DFT results

[DFT (r2SCAN)] rhombohedral ScTh2CPO2 (R3m): atomic volume = 17.5 Å3/atom
[DFT (PBEsol)] tetragonal InCoPd2 (I4/mmm): calculated density = 10.76 g/cm³, DOS at the Fermi level = 1.33 per eV per atom